Computed values

initially bare Cu(111), after adding 9.1 Cl per nm², one impact of a neutral 50 eV Ar atom, incident along the normal, aimed at a point 0.1 Å from the middle of the widest gap between the top atoms, on a line that passes 0.09 Å from Cu 0.5 Å below the top and 1.39 Å from Cu 2.5 Å below the top, slab at 0 K, depths below the host's highest atom, negative above it by r²SCAN molecular dynamics (remark: the pseudopotentials make the closest collision's repulsion too high; one trajectory, not a mean) => kinetic energy of the slab (at 140 fs) 14.86 eV
β-Si3N4(10-10) with 4.5 NH2 and 4.5 NH per nm², surface N atom (bonded to 2 H and Si, and to Hf of the adsorbate; donating an H bond to Cl, donating an H bond to N; level with the adsorbate-free surface's top heavy atom; one of 2 alike) beside intact adsorbed HfCl4, coverage 0.76 per nm² by HSE06 ΔSCF on r²SCAN+rVV10 geometries (remark: its lab check passed, but had no case like this) => core-level N 1s binding energy (from the vacuum level of the adsorbate-free surface, calibrated to one measured line) 402.78 eV, core-level N 1s binding-energy shift (relative to the substrate's own line) 1.37 eV
gas-phase reaction CoCp2 + HF → CoCpF + CpH by ωB97M-V//PBE0-D3(BJ) (remark: not checked against measurements; unsure, as CCSD(T) disagrees; a ground state's spin is unsure) => reaction enthalpy at 298 K 46.6 kJ/mol, Gibbs energy of reaction at 298 K and 1 bar 30 kJ/mol, Gibbs energy of reaction at 500 K and 1 bar 20 kJ/mol, Gibbs energy of reaction at 700 K and 1 bar 10 kJ/mol
SiO₂(0001) (α-quartz, 9.7 geminal SiOH/nm²), etch step (*O)SiF3 + MeOH(g) → *OH + SiF3(OCH3)(g) (MeOH breaking the last Si-O back bond; once the site has reacted with 1 HF), 1.44 nm² cell by r²SCAN+rVV10 => Si-O distance at the transition state (a bond that the reaction forms) 1.72 Å, O-H distance at the transition state (a bond that the reaction forms) 1.18 Å, O-H distance at the transition state (a bond that the reaction breaks) 1.30 Å, Si-O distance at the transition state (a bond that the reaction breaks) 1.87 Å, lower bound on the transition state's imaginary frequency 1072 cm-1